Calculated properties

Zr3Fe2Cu in P4/mmm / PET-OMat-S (machine-learned potential) (remark: without LO-TO splitting) / highest Γ-point phonon frequency: 232 cm⁻¹
BiLuO4 in C2/c, No. 15 / SevenNet-l3i5 (machine-learned potential) (remark: without LO-TO splitting) / highest Γ-point phonon frequency: 604 cm⁻¹
ZrHf2Sc8 in P-1, No. 2 / PET-OMat-S (machine-learned potential) (remark: without LO-TO splitting) / highest Γ-point phonon frequency: 205 cm⁻¹
AuRuTi2 in P4/mmm, No. 123 / PBEsol (remark: without LO-TO splitting) / highest Γ-point phonon frequency: 303 cm⁻¹